Simulation summary

Compound & Space group & Method & Result & experiment \\
\hline
SrBi(CO3)2 & C2/c & DFT (r2SCAN) & average volume of strontium atoms by Bader partitioning 15.9 Å^3; average volume of bismuth atoms by Bader partitioning 24.1 Å^3; average volume of carbon atoms by Bader partitioning 3.0 Å^3; average volume of oxygen atoms by Bader partitioning 14.7 Å^3 & - \\
trigonal RbRuTeO$_6$ & P312 & r2SCAN shifted to the HSE06 gap & calculated absorption onset energy minus bandgap 0.07 eV; direct absorption onset at α = 10 μm⁻¹ 2.92 eV; α$_{dir}$(589 nm) 0.00 per μm; maximum theoretical PV efficiency for a 0.5-micrometer-thick absorber (direct absorption only) 13.3 % & - \\
rhombohedral DyGa$_3$ & R-3m & DFT (r2SCAN) & average volume of dysprosium atoms by Bader partitioning 16.8 Å^3; average volume of gallium atoms by Bader partitioning 19.6 Å^3 & - \\
SrC2-II & C2/c & hybrid DFT (HSE06) & calculated bandgap 3.48 eV & - \\
orthorhombic C$_{10}$H$_4$BrFO$_3$ & P2$_1$2$_1$2$_1$ & r2SCAN+rVV10 & formation energy relative to the convex hull 320 meV/atom; cohesive energy (E$_{coh}$) 5.42 eV per atom; volumetric mass density 2.09 g/cm³ & - \\
ordered Cs1.5K0.5ZnSn & Pm, monoclinic & DFT (r2SCAN) & V/N 42.0 Å3/atom & - \\
hexagonal BaPd$_6$Si$_4$ & P-6m2 & DFT (r2SCAN) & enthalpy of formation -0.65 eV per atom & - \\
orthorhombic Sr$_2$Ni$_2$In & Immm & DFT (r2SCAN) & Ni NQCC (absolute value) 2.78 MHz; highest ν$_{NQR}$(Ni) 1.45 MHz; EFG V$_{zz}$ (In) 5.55 ×10²¹ V/m²; EFG asymmetry (In) 0.70; In NQCC (absolute value) 104 MHz; highest ν$_{NQR}$(In) 16.6 MHz & - \\
Pd3Bi2S2 & C2/m & DFT (r2SCAN) & first-neighbor distance r(Pd–S) 2.34 Å; first-neighbor distance r(Pd–Bi) 2.74 Å & - \\
orthorhombic BaMg$_4$Ag & Pmma & DFT (r2SCAN) & barium 5d density of states at the Fermi energy per eV per barium atom 1.40; silver 4d density of states at the Fermi energy per eV per silver atom 0.027 & - \\
Sr2La3CuFe4O15 & R-3m & r2SCAN+U & number of electrons in occupied 5d states per La atom 1.1; La 5d-band center vs. E$_F$ (occupied states) -3.53 eV; number of electrons in occupied 4f states per La atom 0.2; La 4f-band center vs. E$_F$ (occupied states) -2.61 eV; number of electrons in occupied 3d states per Cu atom 9.0; Cu 3d-band center vs. E$_F$ (occupied states) -4.71 eV & - \\
rhombohedral Sm$_2$Zn$_{17}$ & R-3m & DFT (r2SCAN) & Im ε$_{inter}$ at ħω = 3 eV 23; Im ε$_{inter}$ at ħω = 5 eV 5.5 & - \\
hexagonal FeNi & P6$_3$/mmc & DFT (r2SCAN) & magnetization 1.83 T; spin polarization of the density of states at the Fermi level -70 % & FeNi (Fm-3m): saturation magnetisation 1.6 T (300 K, saturation flux density, quasi-static) \\
BaCuBSe3 & C2/m & r2SCAN+rVV10 & enthalpy of formation -0.88 eV per atom & - \\
orthorhombic SrLaIn$_6$ & Pmm2 & DFT (r2SCAN) & calculated bandgap 0.00 eV & - \\
monoclinic FePtSe$_4$ & C2/m & r2SCAN+rVV10 & mean atoms-in-molecules (AIM) charge on Fe 0.85 e; mean atoms-in-molecules (AIM) charge on Pt 0.16 e; mean atoms-in-molecules (AIM) charge on Se -0.25 e & - \\